We ran r2SCAN+U on monoclinic ferric orthophosphate and found that its elastic modulus c46 is -11.5 GPa.

When monoclinic Y2AuGa2 (space group #12) is calculated with DFT (r2SCAN), the elastic modulus c44 is 57.6 GPa, the elastic modulus c55 is 51.3 GPa, the elastic modulus c66 is 53.4 GPa, the elastic modulus c15 is -0.4 GPa, the elastic modulus c25 is 12.4 GPa and the elastic modulus c35 is 6.6 GPa.

We ran DFT (r2SCAN) on orthorhombic WCrRhIr (space group #47) and found that its elastic modulus c11 is 517 GPa, its elastic modulus c12 is 215 GPa, its elastic modulus c13 is 190 GPa, its elastic modulus c22 is 425 GPa, its elastic modulus c23 is 210 GPa and its elastic modulus c33 is 398 GPa.

When monoclinic Ag3F8 (space group #14) is calculated with DFT (r2SCAN), the elastic modulus c44 is 9.8 GPa, the elastic modulus c55 is 8.0 GPa, the elastic modulus c66 is 18.3 GPa, the elastic modulus c15 is -2.2 GPa, the elastic modulus c25 is 10.7 GPa and the elastic modulus c35 is 4.3 GPa.

We ran DFT (r2SCAN) on Sc2HfZr6 (space group C2/m) and found that its elastic modulus c11 is 150 GPa, its elastic modulus c12 is 54.7 GPa, its elastic modulus c13 is 55.4 GPa, its elastic modulus c22 is 150 GPa, its elastic modulus c23 is 47.6 GPa and its elastic modulus c33 is 148 GPa.

We ran DFT (r2SCAN) on orthorhombic Y2Al3Sn4 (space group #64) and found that its elastic modulus c11 is 99.0 GPa, its elastic modulus c12 is 33.0 GPa, its elastic modulus c13 is 54.1 GPa, its elastic modulus c22 is 129 GPa, its elastic modulus c23 is 51.9 GPa and its elastic modulus c33 is 92.8 GPa.

When triclinic C10H16Cl2N4O8 (space group #2) is calculated with r2SCAN+rVV10, the elastic modulus c44 is 7.5 GPa, the elastic modulus c55 is 12.6 GPa, the elastic modulus c66 is 10.8 GPa, the elastic modulus c14 is 2.2 GPa, the elastic modulus c15 is -3.6 GPa and the elastic modulus c16 is -4.5 GPa.

When tetragonal SmZn2Al2 (space group #139) is calculated with DFT (r2SCAN), the elastic modulus c11 is 154 GPa, the elastic modulus c12 is 41.9 GPa, the elastic modulus c13 is 65.9 GPa, the elastic modulus c33 is 136 GPa, the elastic modulus c44 is 70.8 GPa and the elastic modulus c66 is 64.0 GPa.

We ran DFT (r2SCAN) on monoclinic La2YZrP4 (space group #10) and found that its elastic modulus c46 is 22.3 GPa.

When triclinic Nd2W2O7(TeO3)2 (space group #2) is calculated with DFT (r2SCAN), the elastic modulus c11 is 175 GPa, the elastic modulus c12 is 54.8 GPa, the elastic modulus c13 is 48.8 GPa, the elastic modulus c22 is 131 GPa, the elastic modulus c23 is 25.9 GPa and the elastic modulus c33 is 111 GPa.

We ran DFT (r2SCAN) on trigonal Sr3Mg2Cu2P4 (space group #164) and found that its elastic modulus c11 is 140 GPa, its elastic modulus c12 is 37.3 GPa, its elastic modulus c13 is 31.5 GPa, its elastic modulus c33 is 110 GPa, its elastic modulus c44 is 46.5 GPa and its elastic modulus c14 is 2.5 GPa.

When K2PtCl6-type rubidium hexachlorozirconate is calculated with r2SCAN+rVV10, the elastic modulus c11 is 26.9 GPa, the elastic modulus c12 is 13.6 GPa and the elastic modulus c44 is 12.2 GPa.

We ran DFT (r2SCAN) on tetragonal Hf2ZrGa (space group #123) and found that its elastic modulus c11 is 167 GPa, its elastic modulus c12 is 86.4 GPa, its elastic modulus c13 is 81.4 GPa, its elastic modulus c33 is 165 GPa, its elastic modulus c44 is 78.0 GPa and its elastic modulus c66 is 90.6 GPa.

When orthorhombic TiNi2B4 (space group #71) is calculated with DFT (r2SCAN), the elastic modulus c44 is 158 GPa, the elastic modulus c55 is 159 GPa and the elastic modulus c66 is 148 GPa.

We ran r2SCAN+rVV10 on orthorhombic ammonium aluminium carbonate hydroxide (NH4Al(CO3)(OH)2) (space group #62) and found that its elastic modulus c11 is 177 GPa, its elastic modulus c12 is 20.2 GPa, its elastic modulus c13 is 34.1 GPa, its elastic modulus c22 is 47.7 GPa, its elastic modulus c23 is 43.6 GPa and its elastic modulus c33 is 97.2 GPa.

We ran DFT (r2SCAN) on YPd2Ga2 (space group I4/mmm) and found that its elastic modulus c11 is 112 GPa, its elastic modulus c12 is 111 GPa, its elastic modulus c13 is 115 GPa, its elastic modulus c33 is 126 GPa, its elastic modulus c44 is 28.8 GPa and its elastic modulus c66 is 16.2 GPa.

When α-Hg2Te2O7 is calculated with DFT (r2SCAN), the elastic modulus c11 is 128 GPa, the elastic modulus c12 is 43.1 GPa, the elastic modulus c13 is 82.4 GPa, the elastic modulus c22 is 171 GPa, the elastic modulus c23 is 44.4 GPa and the elastic modulus c33 is 171 GPa.

When bonattite (CuSO4·3H2O) is calculated with DFT (r2SCAN), the elastic modulus c44 is 13.6 GPa, the elastic modulus c55 is 25.1 GPa, the elastic modulus c66 is 21.4 GPa, the elastic modulus c15 is -2.4 GPa, the elastic modulus c25 is -0.1 GPa and the elastic modulus c35 is -16.3 GPa.

When monoclinic ordered Cs2Ge0.5Si0.5S3 (space group #8) is calculated with r2SCAN+rVV10, the elastic modulus c11 is 33.8 GPa, the elastic modulus c12 is 6.4 GPa, the elastic modulus c13 is 14.1 GPa, the elastic modulus c22 is 41.0 GPa, the elastic modulus c23 is 8.6 GPa and the elastic modulus c33 is 41.1 GPa.

We ran r2SCAN+rVV10 on orthorhombic Ba2GeTe4 (space group #40) and found that its elastic modulus c11 is 38.5 GPa, its elastic modulus c12 is 11.0 GPa, its elastic modulus c13 is 22.4 GPa, its elastic modulus c22 is 32.1 GPa, its elastic modulus c23 is 15.1 GPa and its elastic modulus c33 is 48.1 GPa.

When orthorhombic Sr2Al3 (space group #43) is calculated with DFT (r2SCAN), the elastic modulus c44 is 22.1 GPa, the elastic modulus c55 is 19.8 GPa and the elastic modulus c66 is 38.7 GPa.

When orthorhombic NdMnB4 (space group #55) is calculated with DFT (r2SCAN), the elastic modulus c11 is 455 GPa, the elastic modulus c12 is 41.3 GPa, the elastic modulus c13 is 71.3 GPa, the elastic modulus c22 is 444 GPa, the elastic modulus c23 is 69.1 GPa and the elastic modulus c33 is 289 GPa.

When tetragonal CaLa2Cu3 (space group #123) is calculated with DFT (r2SCAN), the elastic modulus c11 is 72.7 GPa, the elastic modulus c12 is 36.4 GPa, the elastic modulus c13 is 34.1 GPa, the elastic modulus c33 is 80.0 GPa, the elastic modulus c44 is 20.9 GPa and the elastic modulus c66 is 25.9 GPa.

When tetragonal Fe7Ge (space group #139) is calculated with DFT (r2SCAN) (remark: elastically unstable), the elastic modulus c11 is 173 GPa, the elastic modulus c12 is 225 GPa, the elastic modulus c13 is 113 GPa, the elastic modulus c33 is 252 GPa, the elastic modulus c44 is 63.1 GPa and the elastic modulus c66 is 147 GPa.